DFT results

compound, symmetry, system, functional, remark, result, experiment
hexagonal Al1 C2 Ti3, "P6₃/mmc, No. 194", +4.5% [11̄00]/[0001] shear strain, hybrid DFT (HSE06), -, calculated bandgap energy 0.00 eV, "unstrained Al1 C2 Ti3 (MAX phase, P63/mmc): band gap 0 eV (a metal, no gap)"
monoclinic Cl6 Mg2 Mn1, "C2/m, No. 12", antiferromagnetic order between adjacent (001) planes, hybrid DFT (HSE06), -, magnetic moment 0.00 μ_B/atom, -
InGaB2As4, P1, -, hybrid DFT (HSE06), -, calculated direct band gap 0.921 eV, -
tetragonal Fe1 Ni1 Zr4, "I422, No. 97", -, EAM (force field), doubtful: it relaxed to a cell whose proportions differ from the given one's by over 8%, modulus of rigidity (Hill average) 36.89 GPa; E_Hill 100.7 GPa; stiffness matrix element C11 150.4 GPa; stiffness matrix element C12 124.8 GPa; stiffness matrix element C13 101.3 GPa; stiffness matrix element C33 167.3 GPa, -
monoclinic Cd1 Mg4 Se3 Te2, "Cm, No. 8", -, DFT-PBEsol, -, electron effective mass 0.16 m₀, -
cubic Rn, "Im3̄m, No. 229", at a pressure of 3 GPa, HSE06+BSE, -, refractive index at λ = 589 nm from the Bethe–Salpeter equation 1.997, -
Pb2GeSiP4, I-4, -, DFT (r2SCAN), -, calculated bandgap energy 0.18 eV, -
Cs2HAuBr6, I4/mmm, -, PET-OMat-S (machine-learned potential), -, volume per atom 36.2 A^3/atom, -